formula, symmetry, system, theory, remark, result
InGaZnO4, P2/m, "W on In's site next to interstitial O, with its cations ordered, on the In site with 6 O neighbours at a mean 2.19 Å, net spin 0 μB at charge +3 and 1 μB at charge +2, in a metastable form at charge +3", HISS, a lower electronic state was found; one charge is never the lowest (negative U); such values missed their lab check, "E(q = +3, Req of q = +2) − E(q = +3, Req of q = +3) 3.77 eV; S (q = +3, from the q = +2 geometry) 73; ħΩ (charge +3, +3/+2 configuration coordinate) 51 meV; E(q = +2, Req of q = +3) − E(q = +2, Req of q = +2) 1.18 eV; S (q = +2, from the q = +3 geometry) 28; ħΩ (charge +2, +3/+2 configuration coordinate) 38 meV"
c-Si, -, substitutional Ca atom, r2SCAN with HSE06 band edges, "a charge may not be stable; not converged with the cell's size; unreliable, as a larger cell changes the relaxation energy greatly", Franck–Condon shift for electron capture at charge +1 0.14 eV; avg. phonon energy (e⁻ capture at q = +1) 36 meV
monoclinic HfO2, -, "O–H complex (O_{i}–H_{i}), net spin moment: 1 μB for charge -2, 0 μB for charge -3, metastable defect configuration for charge -3", HISS, one charge is never the lowest (negative U); the pair isn't bound at some charges; such values missed their lab check, "E(q = -2, Req of q = -3) − E(q = -2, Req of q = -2) 2.97 eV"
β-Si3N4, -, "Mg–Hf complex (Mg_{Si}–Hf_{Si}), μ_tot(q = 0) = 0 μB, μ_tot(q = -1) = 1 μB", DD-r2SCAN, from an extrapolated curve; such values missed their lab check, "E(q = 0, Req of q = -1) − E(q = 0, Req of q = 0) 1.59 eV"
4H-SiC, "P63mc, No. 186", "vacancy–P complex (V_{Si}–P_{Si}), h and k Si sites, moment 2 μB for q = +1 and 3 μB for q = 0, metastable structure for q = +1", HISS, the same atoms are lower as another defect; may be a broken-symmetry spin state; the spin is unsure; such values missed their lab check, "E(q = +1, Req of q = 0) − E(q = +1, Req of q = +1) 0.40 eV; S (q = +1, from the q = 0 geometry) 6.0; ħΩ (charge +1, +1/0 configuration coordinate) 58 meV; E(q = 0, Req of q = +1) − E(q = 0, Req of q = 0) 0.32 eV; S (q = 0, from the q = +1 geometry) 5.1; ħΩ (charge 0, +1/0 configuration coordinate) 54 meV"
wurtzite GaN, P63mc, "O on N's site next to S on N's site, net spin 1 μB at charge +1 and 0 μB at charge 0", DD-r2SCAN, one charge is never the lowest (negative U); the pair isn't bound at some charges; from an extrapolated curve; such values missed their lab check, "E(q = 0, Req of q = +1) − E(q = 0, Req of q = 0) 0.89 eV"
beta-Ga2O3, "C2/m, No. 12", "As substituting for Ga, Ga sublattice position coordinated by 4 O atoms, mean separation 1.84 Å, total spin magnetization 0 μB (charge state +2), 1 μB (charge state +1)", r²SCAN, one charge is never the lowest (negative U); from an extrapolated curve; such values missed their lab check, "E(q = +1, Req of q = +2) − E(q = +1, Req of q = +1) 1.44 eV; S (q = +1, from the q = +2 geometry) 32"
bixbyite In2O3, -, "As substituting for O, net spin moment: 0 μB for charge +3, 1 μB for charge +2, metastable defect configuration for charge +3", HSE06, it has rearranged away from the named sites; a lower electronic state was found; one charge is never the lowest (negative U); from an extrapolated curve; such values missed their lab check, "E(q = +2, Req of q = +3) − E(q = +2, Req of q = +2) 1.77 eV"
monoclinic ZrO2, P21/c, "Cu on Zr's site, net spin 3 μB at charge +2 and 2 μB at charge +1", DD-r2SCAN, the same atoms are lower as another defect; the spin is unsure; from an extrapolated curve; such values missed their lab check, "E(q = +2, Req of q = +1) − E(q = +2, Req of q = +2) 1.18 eV; S (q = +2, from the q = +1 geometry) 31"
alpha-Al2O3, R-3c, "Te on O's site, net spin 1 μB at charge +5 and 0 μB at charge +4, in a metastable form at charge +4", r²SCAN, it has rearranged away from the named sites; an unsure charge correction; such values missed their lab check, "E(q = +5, Req of q = +4) − E(q = +5, Req of q = +5) 1.25 eV; S (q = +5, from the q = +4 geometry) 29; ħΩ (charge +5, +5/+4 configuration coordinate) 34 meV; E(q = +4, Req of q = +5) − E(q = +4, Req of q = +4) 1.26 eV; S (q = +4, from the q = +5 geometry) 25; ħΩ (charge +4, +5/+4 configuration coordinate) 40 meV"
HfZrO4, "Pc, No. 7", "Y substituting for Zr, μ_tot(q = 0) = 1 μB, μ_tot(q = -1) = 0 μB", HSE06, the same atoms are lower as another defect; from an extrapolated curve; such values missed their lab check, "E(q = 0, Req of q = -1) − E(q = 0, Req of q = 0) 0.96 eV; S (q = 0, from the q = -1 geometry) 28"
hexagonal La2O3, -, "interstitial O, μ_tot(q = -1) = 1 μB, μ_tot(q = -2) = 0 μB", HISS, one charge is never the lowest (negative U); such values missed their lab check, "E(q = -1, Req of q = -2) − E(q = -1, Req of q = -1) 1.34 eV; S (q = -1, from the q = -2 geometry) 48; ħΩ (charge -1, -1/-2 configuration coordinate) 24 meV; E(q = -2, Req of q = -1) − E(q = -2, Req of q = -2) 1.45 eV; S (q = -2, from the q = -1 geometry) 51; ħΩ (charge -2, -1/-2 configuration coordinate) 25 meV"
2H-AlN, -, "vacancy–Si complex (V_{N}–Si_{Al}), μ_tot(q = -2) = 0 μB, μ_tot(q = -3) = 1 μB", HSE06, one charge is never the lowest (negative U); such values missed their lab check, "E(q = -2, Req of q = -3) − E(q = -2, Req of q = -2) 1.06 eV; E(q = -3, Req of q = -2) − E(q = -3, Req of q = -3) 1.11 eV"
wurtzite ZnO, P63mc, "vanadium (V, which isn't a vacancy) on Zn's site, net spin 0 μB at charge +3 and 1 μB at charge +2", r²SCAN, from an extrapolated curve; such values missed their lab check, "E(q = +2, Req of q = +3) − E(q = +2, Req of q = +2) 0.94 eV; S (q = +2, from the q = +3 geometry) 22"
alpha-quartz SiO2, -, "Mg–F complex (Mg_{Si}–F_{O}), μ_tot(q = 0) = 1 μB, μ_tot(q = -1) = 0 μB", DD-r2SCAN, such values missed their lab check, "E(q = 0, Req of q = -1) − E(q = 0, Req of q = 0) 1.55 eV; S (q = 0, from the q = -1 geometry) 35; ħΩ (charge 0, 0/-1 configuration coordinate) 38 meV; E(q = -1, Req of q = 0) − E(q = -1, Req of q = -1) 1.69 eV; S (q = -1, from the q = 0 geometry) 32; ħΩ (charge -1, 0/-1 configuration coordinate) 47 meV"